| crystal | space group | system | functional | remark | result |
|---|---|---|---|---|---|
| ZrV5C6 | P4/mmm | on the lattice of ZrTi5C6 | HSE12 | - | DOS within ~0.4 eV of E_F 0.434 states/eV per atom |
| Ni2ReTi3 | P4/mmm, No. 123 | - | vdW-DF-cx | - | DOS within ~0.2 eV of E_F 1.064 states/eV per atom |
| CaZn3Ga | I4mm | - | r2SCAN+SOC | - | DOS within ~0.2 eV of E_F 0.369 states/eV per atom |
| RhTa | P4/mmm, No. 123 | - | GGA-PBEsol | - | volume per atom 15.4 Å^3/atom |
| BaBrLuO6 | P312, No. 149 | at a pressure of 3 GPa | HSE03 | - | computed direct band gap 2.756 eV |
| AlBa2Ca | P4/mmm, No. 123 | - | r2SCAN meta-GGA | - | calculated density 3.166 g/cm³; average nearest-neighbor distance 3.714 angstrom; a 4.210 angstrom; c-axis lattice parameter 10.11 angstrom; average of the 13 shortest interatomic distances from the Ba site 4.012 angstrom |
| C4HfNb2Ta | Pmmm, No. 47 | cell parameters taken from TiNb2TaC4 | r2SCAN meta-GGA | - | average nearest-neighbor distance 2.208 angstrom; average of the 6 shortest interatomic distances from the Hf site 2.238 angstrom |
| AlCo2Sc2 | Immm, No. 71 | - | GGA-PBEsol | - | bulk modulus B_0 125 GPa |
| Al2N | R-3m, No. 166 | - | rVV10 | - | E_f -0.56 eV/atom |
| Pt3SSe4Te | P3m1, No. 156 | +2% biaxial strain parallel to (0001), zero out-of-plane strain | rVV10 | without LO-TO splitting | ω_max(Γ) 259 cm⁻¹ |
| yttrium oxytelluride (Y2O2Te) | I4/mmm, No. 139 | ε_[100] = -0.8%, uniaxial | HSE06 hybrid DFT | - | volume per atom 19.0 Å^3/atom |
| MoNi2 | Fd-3m, No. 227 | cell parameters taken from NbNi2 | HSEsol | - | computed energy band gap 0.00 eV |